According to r2SCAN ΔSCF on r2SCAN+rVV10 geometries, an O atom (in OH; bonded to H, and to 3 Ru of the surface) of the adsorbed product of the step H2O → OH* + H* (H2O dissociates at a bond to H) on bare Ru(0001) (coverage 0.99 per nm²) (remark: not checked against measurements; the product may have lower forms) has a core-level O 1s binding-energy shift (relative to O bonded to 2 H in gaseous H2O, after adding the adsorbate-free surface's work function) of -3.42 eV, an initial-state part of the O 1s shift (relative to O bonded to 2 H in gaseous H2O, after adding the adsorbate-free surface's work function) of 1.79 eV and a final-state (screening) part of the O 1s shift (relative to O bonded to 2 H in gaseous H2O, after adding the adsorbate-free surface's work function) of -5.21 eV. At the transition-state theory on HSE06-D3(BJ)//r2SCAN+rVV10 level, tetrakis(ethylmethylamido)hafnium adsorbed on a full inhibitor layer of (dimethylamino)trimethylsilane (bound by SiMe3(NMe2) + H* → SiC3H9* + C2H7N; 2.5 per nm²), less one molecule per cell, on OH-terminated amorphous HfO2 (6.7 OH nm⁻²) (1.19 nm² cell, gas at 10 Pa) (remark: not checked against measurements; crowded by its periodic images; one patch of a glass that a learned potential made; with estimated vibrations) shows a log10 of the equilibrium fractional coverage by the intact molecule, ignoring reactions (250 °C) of -3.9. At the RPBE//r2SCAN+rVV10 level, the reaction Cl* + H* → HCl(g) (recombinative desorption) at the two atoms of one dimer (Ge-Cl and Ge-H) on Cl-terminated Ge(001)-(2×1) except at the reaction site (2.56 nm² cell) (remark: r2SCAN+rVV10 missed its lab check on barriers) shows an activation barrier of 1.36 eV, a reverse barrier (from the adsorbed products) of 0.25 eV and an overall barrier (largest rise from any state to a later one, desorption included) of 1.36 eV. At the r2SCAN+rVV10 level, Sc-doped wurtzite GaN with Sc on 8.33% of cation sites ((0001) film at -1% biaxial strain, one quasi-random Ga44Sc4N48 cell, uniform polarization reversal through the layered hexagonal structure) shows a spontaneous polarization (half the charge switched along c) of 134.6 μC/cm², a mean travel of the anions relative to the cations of 1.300 Å and an effective charge of an anion over its travel of -2.94 e.